4H-CSi (P63mc, No. 186), complex of a Mg-on-Si substitution and a vanadium-on-Si substitution, 4H polytype, charge -2, spin 1/2, on the quasi-cubic site of Si and the quasi-cubic site of Si, about C1 symmetry, nucleus: Si with 4 C at 1.81 to 1.91 Å, 3.1 Å from the atom with the most spin / PBEsol on HSE06 geometries (remark: the isotropic part lacks core polarization) / Si-29 contact hyperfine constant -40.2 MHz / A_dip(²⁹Si) (A∥ = A_iso + 2A_dip) -1.54 MHz
wurtzite AlN, O_N–Si_Al center, charge -1, spin 1/2, about Cs symmetry, nucleus: Si with 3 N at 1.83 to 1.96 Å, part of the defect and with the most spin / r²SCAN on HSE06 geometries (remark: the isotropic part lacks core polarization) / Si-29 contact hyperfine constant 136 MHz / A_dip(²⁹Si) (A∥ = A_iso + 2A_dip) -26.6 MHz
alpha-quartz O2Si (P3221, No. 154), Ga_Si–S_O center, charge +2, spin 1/2, about C1 symmetry, nucleus: Si with 3 O at 1.58 to 1.60 Å and 1 S at 2.35 Å, 2.35 Å from the atom with the most spin / r²SCAN on HSE06 geometries (remark: the isotropic part lacks core polarization) / Si-29 contact hyperfine constant 23.8 MHz / A_dip(²⁹Si) (A∥ = A_iso + 2A_dip) 1.03 MHz
diamond cubic Si (Fd-3m), Al on Si's site next to Au on Si's site, charge 0, spin 1, about C3v symmetry, nucleus: Si with 4 Si at 2.36 to 2.37 Å, 5.78 Å from the atom with the most spin, mean of 3 alike / PBEsol on HSE06 geometries (remark: the ground state is unsure; the isotropic part lacks core polarization) / Si-29 contact hyperfine constant -4.76 MHz / A_dip(²⁹Si) (A∥ = A_iso + 2A_dip) -1.37 MHz
β-N4Si3 (P63/m, No. 176), Hg_Si, charge 0, spin 1, about Cs symmetry, nucleus: Si with 4 N at 1.71 to 1.74 Å, 4.19 Å from the atom with the most spin, mean of 2 alike / DD-PBE0 on HSE06 geometries (remark: the isotropic part lacks core polarization) / Si-29 contact hyperfine constant 12.0 MHz / A_dip(²⁹Si) (A∥ = A_iso + 2A_dip) -0.31 MHz
zinc-blende SiGe (F-43m), Co on Si's site, an ordered alloy, charge 0, spin 1/2, about C3v symmetry, nucleus: Si with 4 Ge at 2.39 to 2.40 Å, 7.84 Å from the atom with the most spin, mean of 3 alike / DD-PBE0 on HSE06 geometries (remark: may be spin-contaminated; the isotropic part lacks core polarization) / Si-29 contact hyperfine constant -4.71 MHz / A_dip(²⁹Si) (A∥ = A_iso + 2A_dip) -0.67 MHz
zircon-type HfO4Si, Ti_Hf–V_O center, charge +1, spin 1/2, about Cs symmetry, nucleus: Si with 4 O at 1.63 to 1.65 Å, 3.56 Å from the atom with the most spin / DD-PBE0 on HSE06 geometries (remark: the isotropic part lacks core polarization) / Si-29 contact hyperfine constant -6.23 MHz / A_dip(²⁹Si) (A∥ = A_iso + 2A_dip) -0.61 MHz
monoclinic O2Zr, Si_Zr–Sr_Zr center, charge -1, spin 1/2, about C1 symmetry, nucleus: Si with 4 O at 1.62 to 1.69 Å, part of the defect, 3.07 Å from the atom with the most spin / DD-PBE0 on HSE06 geometries (remark: this charge is never the stable one; the isotropic part lacks core polarization) / Si-29 contact hyperfine constant 11.5 MHz / A_dip(²⁹Si) (A∥ = A_iso + 2A_dip) -0.50 MHz
orthorhombic N2OSi2 (Cmc21, No. 36), P_Si–P_Si center, charge +1, spin 1/2, about C1 symmetry, nucleus: Si with 1 O at 1.61 Å and 3 N at 1.71 to 1.75 Å, 3.01 Å from the atom with the most spin / PBEsol on HSE06 geometries (remark: this charge is never the stable one; the isotropic part lacks core polarization) / Si-29 contact hyperfine constant -18.4 MHz / A_dip(²⁹Si) (A∥ = A_iso + 2A_dip) -1.69 MHz
theta-Al2O3, Si_Al–V_O center, charge 0, spin 1/2, on the Al site with 4 O at a mean 1.77 Å and the O site with 3 Al at a mean 1.79 Å, about C1 symmetry, nucleus: Si with 3 O at 1.70 to 1.75 Å and 1 Al at 2.45 Å, part of the defect, 3.27 Å from the atom with the most spin / HSE06 (remark: the isotropic part lacks core polarization) / Si-29 contact hyperfine constant -396 MHz / A_dip(²⁹Si) (A∥ = A_iso + 2A_dip) -22.5 MHz
monoclinic HfO2 (P21/c), Si on Hf's site next to Zr on Hf's site, charge +1, spin 1/2, about C1 symmetry, nucleus: Si with 5 O at 1.70 to 1.89 Å, part of the defect, 2.76 Å from the atom with the most spin / DD-PBE0 on HSE06 geometries (remark: the isotropic part lacks core polarization) / Si-29 contact hyperfine constant 15.7 MHz / A_dip(²⁹Si) (A∥ = A_iso + 2A_dip) -0.51 MHz